Calculated properties

At the HSE level, a neutral selenium vacancy (V_Se) in Al2S2Se (#109) (pure-element reservoirs, 40-atom supercell) shows a formation energy of 3.21 eV.